With DFT-PBEsol, we obtain for Nb3Ru [Cmcm, orthorhombic] an E_form of -0.20 eV per atom.
With r²SCAN+D4, we obtain for Al2SbAs [Cmmm] (1 + 1 superlattice) an E_form of -0.32 eV per atom.
Calculations on LiSbSrTe3 [P21/m, monoclinic] with DFT-PBEsol yield an E_form of -0.82 eV per atom.
With DFT (LDA), we obtain for InTi3 [Pmmn, orthorhombic] (remark: doubtful: it includes the strain energy of another functional's geometry) an E_form of -0.16 eV per atom.
Calculations on AuCuIn2Pd6 [C2, monoclinic] (superlattice with 1/1 periodicity) with DFT (LDA) (remark: doubtful: it includes the strain energy of another functional's geometry) yield an E_form of -0.32 eV per atom.
Calculations on B19 IrW [Pmma, orthorhombic] with RPA@r²SCAN yield an E_form of -0.32 eV per atom.
Calculations on FeLaSn2Ta [Cmme, orthorhombic] (superlattice with 1/1 periodicity) with BEEF-vdW (remark: doubtful: it includes the strain energy of another functional's geometry) yield an E_form of -0.10 eV per atom.
With DFT-PBEsol, we obtain for ordered Hf0.5Ti0.5Pd3 [P4/mmm, tetragonal] (superlattice with 1/1 periodicity) an E_form of -0.78 eV per atom.
Calculations on CoCr3NbTa [P2/c, monoclinic] (superlattice with 2/2 periodicity) with SOGGA (remark: doubtful: it includes the strain energy of another functional's geometry) yield an E_form of -0.10 eV per atom.
Calculations on Ca2Mg2N6NbTa [P1, triclinic] (superlattice with 2/2 periodicity) with DFT-PBEsol yield an E_form of -1.21 eV per atom.
Calculations on As2CdPb [I-42d, tetragonal] with SG4 yield an E_form of 0.13 eV per atom.
Calculations on ordered IrSn0.5Ge0.5 [Pbcm, orthorhombic] (superlattice with 2/2 periodicity) with SOGGA (remark: doubtful: it includes the strain energy of another functional's geometry) yield an E_form of -0.29 eV per atom.